RbSrAu10 in P6/mmm; rev-vdW-DF2 (remark: doubtful: it includes the strain energy of another functional's geometry); RbAu5–SrAu5 mixing energy (P6/mmm endmembers as reference): 6.910 meV atom⁻¹